vdW-DF-cx predicts that monoclinic AuAgY₂S₄ [Pm] (remark: doubtful: it includes the strain energy of another functional's geometry) has a mixing energy relative to YAgS₂ and YAuS₂ in the P2/m structure of 3.325 meV atom⁻¹.